Calculated properties

HfZrO4 in Pc, No. 7, Ga-Ta pair (Ga_Hf–Ta_Hf), ordered alloy, lowest-energy configuration for each charge state by HSE06 hybrid DFT (remark: not checked against measurements) -> (0/-) charge transition level above the VBM 4.95 eV, rate of change with pressure of ET − EV for the (0/-1) level 16 meV/GPa, pressure derivative of the (0/-1) level depth below the conduction-band minimum -5 meV/GPa
a Si vacancy with added 3 H near the interface of Si3N4 on Si(001), 1.2 Å into the Si from interface 1 by r2SCAN meta-GGA (remark: one site in one model; includes a wider rearrangement of the stack; the carrier is trapped on other atoms nearby; not checked against measurements) -> binding energy (positive if bound) relative to 3 separate atoms of interstitial H 8.5 Å into the Si (Fermi level at mid-gap of Si) 5.21 eV, binding energy (positive if bound) relative to 3 separate atoms of interstitial H 8.5 Å into the Si (Fermi level at the CBM of Si) 5.30 eV
adsorbate-free Ta (110) facet, surface Ta atom (bonded to 10 Ta, and to N of the adsorbate; 0.3 Å above the adsorbate-free surface's top heavy atom; one of 4 alike) beside the adsorbed product of the step Ti(NMe2)4 → Ti(NMe2)3* + NMe2*, adsorbed at an areal density of 0.81/nm² by r²SCAN ΔSCF on r²SCAN+rVV10 geometries (remark: its lab check passed, but had no case like this; the product may have lower forms) -> Ta 4f7/2 core-level binding energy (CLBE, Fermi-level reference, aligned to one measured peak) 22.16 eV, Ta 4f7/2 binding energy shift relative to the substrate peak 0.59 eV, initial-state component of the Ta 4f7/2 binding energy shift with respect to the substrate line 0.64 eV, core-hole screening contribution to the Ta 4f7/2 BE shift relative to the substrate signal -0.05 eV
rhombohedral LaAlO3 in R-3c, Li migration by the interstitial mechanism, path: the lowest for long-range travel, charge +1 by r2SCAN meta-GGA (remark: rough, as the host's stress is far from linear; depends on the cell's size; not checked against measurements) -> migration barrier at a hydrostatic volumetric strain of -1.5% 0.764 eV, migration barrier at a hydrostatic volumetric strain of +1.5% 0.658 eV, migration energy at +2% biaxial strain in the (001) plane 0.421 eV
chlorine-terminated silicon (100) in the 2×1 reconstruction (one Cl at each end of every dimer), recoil ejection of Si from the surface, single MD trajectory, 13.44 eV outward normal recoil of Si (4 Si-Si surface bonds, depth 3.15 Å below the top atom), cell area 1.18 nm², 0 K by r²SCAN molecular dynamics -> Si restoring force (t = 203.5 fs) 0.12 eV/Å
Si2N2O in Cmc21, sinoite structure, axes c < b < a, in tension along [001], other stresses relaxed by r2SCAN meta-GGA -> d(Si–N) of the most stretched bond at tensile strain ε = 12.5% 1.848 Å, d(Si–N) of the most stretched bond at tensile strain ε = 15% 1.890 Å, d(Si–N) of the most stretched bond at tensile strain ε = 17.5% 1.943 Å, d(Si–N) of the most stretched bond at tensile strain ε = 20% 2.011 Å, d(Si–N) of the most stretched bond at tensile strain ε = 22.5% 2.091 Å, d(Si–N) of the most stretched bond at tensile strain ε = 25% 2.184 Å
bare α-Al2O3(0001), reaction AlCl3* + DME(g) → AlCl3(DME)* (DME = 1,2-dimethoxyethane) at a top Al atom (originally bonded to 3 O), 1.37 nm² cell by r²SCAN+rVV10 (remark: not checked against measurements; a state may be metastable) -> ΔE_uptake of the ligand 0.58 eV
GaN, Na-on-Ga substitution (Na_Ga), charge -2, C3v symmetry, local vibrational mode: the 3rd highest of 7, mostly of atoms other than the defect's Na, 2-fold degenerate by r2SCAN meta-GGA (remark: may lie within the host's longitudinal optical band) -> fractional contribution to the kinetic energy of the mode from one nitrogen atom located 2.20 Å from the defect sodium 0.35, highest single-atom kinetic energy fraction of the mode among 3 N neighbors at 2.19 Å from the defect Na atom 0.14, kinetic energy distribution (KED) fraction for the 2nd most contributing of 3 N atoms located 2.19 Å from the defect Na 0.13, mode kinetic energy fraction on N at 2.19 Å from the defect Na atom (3rd highest value among 3 such neighbors) 0.12